Q: What does harmonic transition-state theory on optB88-vdW//rev-vdW-DF2 give for the dissociation of adsorbed Co(CH₂CHCH₂)(CO)₃ into adsorbed Co(CO)₃ and CH₂CHCH₂ on the Co/Si-terminated CoSi(100) surface bearing 15.4 H atoms per nm² (surface cell area 1.56 nm²) (remark: the same calculation in rev-vdW-DF2 missed its lab check on clean surfaces' barriers; an adsorbed state may be short-lived; DFT didn't follow the whole path; may be too fast, as any rise to the separated fragments isn't counted)?
A: The log10 of the forward rate coefficient in s⁻¹ at 200 °C is 5.9, the log10 of the forward rate coefficient in s⁻¹ at 300 °C is 7.3 and the log10 of the forward rate coefficient in s⁻¹ at 400 °C is 8.2.